* In5Al in Cmmm: hybrid DFT (HSE06) (remark: doubtful) density of states within about 0.2 eV of the Fermi level 0.324 states/eV per atom
* orthorhombic AgAu2CuSn2 in Immm, no. 71: DFT-PBEsol density of states within about 0.2 eV of the Fermi level 0.329 states/eV per atom
* tetragonal Ca3In4Mg in P4/mmm, no. 123, (110) surface, 5.3 Å slab: DFT (r2SCAN) (remark: doubtful: the cells may differ in a second way, such as a distortion that only some of them made, so their differences needn't come from the stated change) density of states within about 0.2 eV of the Fermi level 0.452 states/eV per atom
* orthorhombic La7Sr in Immm, no. 71, (100) surface, 7.4 Å slab: hybrid DFT (HSE06) (remark: doubtful) density of states within about 0.2 eV of the Fermi level 1.109 states/eV per atom